Compound; Space group; Method; Average distance from the La site to the atoms in its nearest-neighbour shell [Å]
LaAlO3; Cm, monoclinic; DFT (PBE); 2.444